Calculated properties

When gaseous GeH3(CF3) (name: (trifluoromethyl)germane) is calculated with ωB97M-V//ωB97X-D3(BJ) (remark: not checked against measurements; the ion is at best metastable), the adiabatic EA is -0.34 eV and the vertical photodetachment energy of the anion is 1.58 eV.

When gaseous AlH2(iPr) (name: dihydrido(isopropyl)aluminium) is calculated with B2GP-PLYP-D3(BJ)//ωB97X-D3(BJ) (remark: not checked against measurements), the adiabatic EA is 0.24 eV and the vertical photodetachment energy of the anion is 0.89 eV.

When gaseous V(NMe2)2 (name: bis(dimethylamido)vanadium) is calculated with ωB97M-V//ωB97X-D3(BJ) (remark: not checked against measurements; a ground state's spin is unsure), the adiabatic EA is 0.32 eV and the vertical photodetachment energy of the anion is 0.72 eV.

When gaseous Zn(NSi2H6) (name: (disilylamido)zinc) is calculated with ωB97M-V//ωB97X-D3(BJ) (remark: not checked against measurements), the adiabatic EA is 2.12 eV.

We ran r²SCAN-D4//ωB97X-D3(BJ) on gaseous ZnMe(NEtMe) (name: (ethylmethylamido)(methyl)zinc) (remark: not checked against measurements; the ion is at best metastable) and found that its adiabatic EA is -0.26 eV and its vertical photodetachment energy of the anion is 0.76 eV.

When gaseous HfCp2(OH) (name: bis(cyclopentadienyl)(hydroxo)hafnium) is calculated with r²SCAN-D4//ωB97X-D3(BJ) (remark: not checked against measurements; more diffuse functions might bind the anion more; the ion is at best metastable), the adiabatic EA is 0.02 eV and the vertical photodetachment energy of the anion is 0.12 eV.

We ran ωB97M-V//ωB97X-D3(BJ) on gaseous TiCpF (name: (cyclopentadienyl)fluorotitanium) (remark: not checked against measurements; a ground state's spin is unsure) and found that its adiabatic EA is 0.28 eV and its vertical photodetachment energy of the anion is 0.28 eV.

When gaseous OsMe (name: methylosmium) is calculated with B2GP-PLYP-D3(BJ)//ωB97X-D3(BJ) (remark: not checked against measurements; a ground state's spin is unsure; spin-contaminated), the adiabatic EA is 0.95 eV and the vertical photodetachment energy of the anion is 1.00 eV.

When gaseous ZrFCl2 (name: dichlorofluorozirconium) is calculated with CCSD(T)//ωB97X-D3(BJ) (remark: not checked against measurements; a ground state's spin is unsure), the adiabatic EA is 1.36 eV and the vertical photodetachment energy of the anion is 1.44 eV.

When gaseous HfEt(NMe2) (name: (dimethylamido)(ethyl)hafnium) is calculated with B2GP-PLYP-D3(BJ)//ωB97X-D3(BJ) (remark: not checked against measurements; the spin-orbit correction may lower a closed shell slightly too much; more diffuse functions might bind the anion more), the adiabatic EA is 0.12 eV.

When gaseous Li(allyl) (name: (allyl)lithium) is calculated with PBE0-D3(BJ)//ωB97X-D3(BJ) (remark: not checked against measurements; more diffuse functions might bind the anion more), the adiabatic EA is 0.27 eV and the vertical photodetachment energy of the anion is 0.29 eV.

When gaseous AlH2(nBu) (name: butyldihydridoaluminium) is calculated with CCSD(T)//ωB97X-D3(BJ) (remark: not checked against measurements), the adiabatic EA is 0.26 eV and the vertical photodetachment energy of the anion is 0.92 eV.

When gaseous HfEt (name: ethylhafnium) is calculated with ωB97M-V//ωB97X-D3(BJ) (remark: not checked against measurements; more diffuse functions might bind the anion more; the ion is at best metastable), the adiabatic EA is -0.04 eV and the vertical photodetachment energy of the anion is -0.01 eV.

When gaseous W(CO)3(NCMe) (name: (acetonitrile)tricarbonyltungsten) is calculated with ωB97M-V//ωB97X-D3(BJ) (remark: not checked against measurements), the adiabatic EA is 1.55 eV.

We ran r²SCAN-D4//ωB97X-D3(BJ) on gaseous CH2FO (name: fluoromethoxy radical) (remark: this method's mean absolute error is over its lab check's limit) and found that its adiabatic EA is 2.35 eV.

We ran B2GP-PLYP-D3(BJ)//ωB97X-D3(BJ) on gaseous CrBr (name: chromium monobromide) (remark: not checked against measurements; a ground state's spin is unsure) and found that its adiabatic EA is 1.15 eV and its vertical photodetachment energy of the anion is 1.31 eV.

When gaseous BBr2(CO) (name: dibromo(carbonyl)boron) is calculated with ωB97M-V//ωB97X-D3(BJ) (remark: not checked against measurements), the adiabatic EA is 1.76 eV.

When gaseous WOCl (name: chlorooxotungsten) is calculated with B2GP-PLYP-D3(BJ)//ωB97X-D3(BJ) (remark: not checked against measurements; a ground state's spin is unsure), the adiabatic EA is 1.86 eV and the vertical photodetachment energy of the anion is 1.97 eV.

We ran ωB97M-V//ωB97X-D3(BJ) on gaseous Si3H8 (name: trisilane) (remark: not checked against measurements; the ion is at best metastable) and found that its adiabatic EA is -0.14 eV and its vertical photodetachment energy of the anion is 0.85 eV.

When gaseous Mo(O2CH)2 (name: bis(formato)molybdenum) is calculated with CCSD(T)//ωB97X-D3(BJ) (remark: not checked against measurements; a ground state's spin is unsure), the EA_ad (rearranged anion structure) is 0.63 eV and the E(neutral) − E(anion) at the rearranged anion geometry is 2.77 eV.

We ran ωB97M-V//ωB97X-D3(BJ) on gaseous SiF3(NMe3) (name: trifluoro(trimethylamine)silicon) (remark: not checked against measurements) and found that its adiabatic electron affinity (AEA) with the anion as a loose complex of fragments is 2.04 eV.

When gaseous GaMe(CH2SiMe3) (name: methyl(trimethylsilylmethyl)gallium) is calculated with ωB97M-V//ωB97X-D3(BJ) (remark: not checked against measurements), the adiabatic EA is 1.19 eV.

When gaseous C2HCl3 (name: trichloroethylene) is calculated with PBE0-D3(BJ)//ωB97X-D3(BJ) (remark: this method's mean absolute error is over its lab check's limit), the adiabatic EA is 0.50 eV.

We ran ωB97M-V//ωB97X-D3(BJ) on gaseous La(tBu)Cl (name: (tert-butyl)chlorolanthanum) (remark: not checked against measurements) and found that its EA_ad (rearranged anion structure) is 0.91 eV.